First-principles data

- NdIrInGa4 (P4/mmm): DFT-PBEsol atomic volume 19.0 Å^3/atom
- MnPtNi2 (P4/mmm): PBEsol+SOC mean density of states in a window of roughly ±0.2 eV centred on EF 1.036 states/eV per atom, largest atomic spin magnetic moment 3.247 μB, maximum absolute m_orb over all atomic sites 0.073 μB
- Na4Y2ScInS8 (C2/m), biaxial ε∥ = +2%, (100) plane: Hartree-Fock photon energy at which the absorption coefficient reaches 10 μm⁻¹ 9.645 eV, reflectivity at 589 nm 8.083 %, index of refraction at 589 nm 1.794, k at 589 nm 0.000, index of refraction at 193 nm 1.958, k at 193 nm 0.000
- CsSrBi (P4/nmm): DFT (LDA) atomic volume 45.9 Å^3/atom
- lead monoxide (F-43m): RPA@r2SCAN formation energy -0.92 eV atom⁻¹; vs experiment: PbO (litharge, P4/nmm): formation enthalpy = -219 kJ/mol, or -1.13 eV/atom (298 K)
- HfFe4Pt (F-43m), spins parallel: WC net magnetization 1.37 μB/atom
- MoMn3Te8 (R-3m): r2SCAN+rVV10 mean density of states in a window of roughly ±0.4 eV centred on EF 0.402 states/eV per atom, spin polarisation in the vicinity of the Fermi level 63.68 %, largest atomic spin magnetic moment 3.698 μB
- NbRh2Fe (P4/mmm): DFT-HSE06 (remark: doubtful: it includes the strain energy of another functional's geometry) formation energy -0.47 eV atom⁻¹
- Fe2Co3MnNi2 (Cmmm): DFT (LDA) (remark: not the ground state; doubtful) atomic volume 10.1 Å^3/atom
- Sr4PbS5 (I4/mmm): TASK average electron effective mass 0.26 mₑ
- CaNi2As2 (P4/nmm), biaxial ε∥ = -4.5%, (001) plane: DFT-r2SCAN elastic strain energy 33.46 meV atom⁻¹, mean in-plane stress (negative in compression) -7.317 GPa
- TiNbSb (I4/mmm): DFT-r2SCAN atomic volume 19.5 Å^3/atom